Calculated properties

formula; symmetry; case; functional; remark; result
ordered AlP0.25As0.75; Amm2; nitrogen at the phosphorus position, 1 of 4 replaced; rSCAN; -; "computed largest gap near EF 1.296 eV; computed energy separation between the highest filled and lowest empty states 1.296 eV"
Ag2MnCr2S6 (010); C2/m; d_slab = 10.2 Å; HISS; -; electron affinity χ 4.81 eV
ScRuPb2O6; P21/c; -; PBEsol+DMFT; not the ground state; "maximum PM-phase persistent d-shell moment 2.268 μB; max. d-shell μ_inst 2.595 μB"
InCr3VTe8; R3m; neutral Te vacancy (next to 3 Cr), 26-atom cell; DFT (r2SCAN); -; "average displacement of first-nearest-neighbor atoms away from the defect site 0.130 Å; greatest distance moved by any host atom 0.132 Å"
ZnCdHg4S2Se4; Cm; -; DFT (PBEsol); -; "ρ 7.121 g/cm3; average nearest-neighbour interatomic distance 2.494 Å; a-axis length 7.289 Å; unit cell dimension b 12.64 Å; c lattice constant 6.883 Å; conventional unit cell angle β 90.11 degrees"
IrCu3Al6; -; (11-20)-oriented slab, film thickness ~8 Å; DFT (PBEsol); -; average DOS within approximately ±0.2 eV of the Fermi level 0.280 states/eV per atom
Ba2HgO2Br2 (010); C2/m; d_slab = 10.6 Å; mBEEF; doubtful: it includes the strain energy of another functional's geometry; E_surf 0.44 J m⁻²
CsKSb3; Fmmm; neutral antimony-site vacancy (8-fold site), 30-site supercell, all Δμ = 0 relative to the elemental phases; DFT (r2SCAN); -; energy of formation 1.29 eV
FeCo2; R3m; neutral iron-site vacancy (6-fold site), 24-atom supercell; GAM; -; "average DOS within approximately ±0.4 eV of the Fermi level 0.958 states/eV per atom; spin polarization near the Fermi level -73.72 %; total magnetic moment per cell 47.77 μB; highest spin moment of any atom 3.004 μB"
CdZn4Se4Te; Cm; neutral selenium-site vacancy (site 1 of 4), 30-atom supercell; HSE12; -; "computed largest gap near EF 0.760 eV; computed energy separation between the highest filled and lowest empty states 0.760 eV; total magnetic moment per cell 0.000 μB; highest spin moment of any atom 0.000 μB"
PdAu4Ag3; I4/mmm; -; DFT (r2SCAN); -; "a-axis length 4.089 Å; c lattice constant 16.30 Å; ρ 14.84 g/cm3; average nearest-neighbour interatomic distance 2.874 Å; minimum interatomic distance 2.868 Å"
NbS2; -; As substituting for S in a sheet, 1 in 24; r2SCAN+SOC; doubtful: it includes the strain energy of another functional's geometry; substitutional energy 1.33 eV